{"compound": "monoclinic HfO2(001) between Ti3AlC(001) electrodes", "system": "mean line of the regular Al atoms inside the electrode in a stack", "method": "PBEsol ΔSCF on r2SCAN geometries", "remark": "one small model of the interface", "Al 2p BE (vs. EF, calibrated to one measured line) [eV]": 72.38}
{"compound": "a-Al2O3 between two TiN(001) contacts", "system": "Al atom (bonded to 3 O at 1.75 to 1.82 Å and 1 N at 1.89 Å; 2.1 Å into the amorphous Al2O3 from the electrode's outer plane) in a stack", "method": "r2SCAN ΔSCF", "remark": "atoms' shifts narrowly missed their lab check; one small model of the interface; the stack has a lower, rebuilt form; the oxide's binding energies are probably too high", "Al 2p BE (vs. EF, calibrated to one measured line) [eV]": 75.08}